Task: estimate the DFT (r2SCAN) result for an O atom (bonded to 3 Ga at 1.84 to 2.25 Å) in amorphous Ga2O3 (defect-free, quenched sample 4) (remark: such values missed their lab check; a learned potential made the glass).
Answer: C_Q(¹⁷O) 6.05 MHz and asymmetry η_Q of the quadrupole coupling tensor 0.47

Task: estimate the transition-state theory on r²SCAN+rVV10 result for butyl(dimethylamino)dimethylsilane adsorbed on W(110) (clean surface) (1.13 nm² periodic slab model) (remark: crowded by its periodic images).
Answer: k_B T² d ln k_des/dT for molecular desorption at 250 °C 1.71 eV, log10 of the prefactor of molecular desorption in s⁻¹ at 250 °C 20.3, lg(k_des/s⁻¹), molecular desorption, T = 150 °C -0.1, lg(k_des/s⁻¹), molecular desorption, T = 250 °C 3.9, lg(k_des/s⁻¹), molecular desorption, T = 350 °C 6.5 and lg(k_des/s⁻¹), molecular desorption, T = 450 °C 8.4